DFT results

r2SCAN+U gives CaLaFeWO6 (space group No. 4) a maximum on-site magnetic moment of 3.45 μ_B, a μ_0M_s of 0.00 T and an energy of the lowest non-ferromagnetic order relative to the ferromagnetic state of -32 meV per magnetic atom.
r2SCAN meta-GGA predicts that NiZnSn (space group No. 216) has an incompressibility of 109 GPa.